GGA-PBEsol predicts that neutral Li_i in 2H-aluminum nitride (cell size N_atoms = 36) (remark: doubtful) has a total magnetization of the cell of 0.048 μ_B and a largest local magnetic moment (spin contribution) of 0.001 μ_B. HSE06 predicts that a (11-20) slab of LiCuClBr (space group P3m1, no. 156) (7.8 Å thick) has an electron affinity (EA) of 2.39 eV. PBE+D4 gives a free-standing 2D crystal of ordered In0.75Ga0.25Se0.75S0.25 (space group Cm, no. 8) (layer count 2) a theoretical bandgap of 1.16 eV. PBE+D3(BJ) gives a free-standing 2D crystal of 4H-tin disulfide (layer count 3) an average distance from each atom to its closest neighbor of 2.586 Å, a z_max − z_min of the atomic positions of 14.66 Å and a mean interlayer distance of 5.846 Å. LDA predicts that CaCrF4 (space group I4/mcm, no. 140) has a largest local magnetic moment (spin contribution) of 3.982 μ_B. MACE-MPA-0 (machine-learned potential) predicts that neutral V_Si (site 2 of 2) in HfSi5N8 (space group I-4, no. 82) (28-site supercell, all Δμ = 0 relative to the elemental phases) (remark: doubtful: the cell, or its vacuum, may be too small for this result) has a formation enthalpy of 7.21 eV. r²SCAN predicts that a (010) slab of SnGeSb2Te5 (space group Cm, no. 8) (12.4 Å thick) has an electron affinity (EA) of 4.06 eV. GGA-PBEsol predicts that a (10-10) slab of niobium carbide (space group P63/mmc, no. 194) (12.8 Å thick) has a work function φ of 3.93 eV. When NbC (Fm-3m) is measured, the work function is 3.8 eV. PW91 predicts that a (110) slab of ordered Si1.5Ge0.5C (space group C2221, no. 20) (13.6 Å thick) has an electron affinity (EA) of 4.19 eV. MS2 predicts that TaWTe4 (space group P-6m2, no. 187) has a D(E) averaged from about 0.4 eV below to about 0.4 eV above EF of 0.435 states/eV per atom. RPBE predicts that the (11-20) surface of AgRu (space group P-6m2) (6.7 Å film) has a D(E) averaged from about 0.2 eV below to about 0.2 eV above EF of 0.992 states/eV per atom. MEAM (force field) gives MnFeCo (space group P3m1) an atomic volume of 11.7 Å3/atom.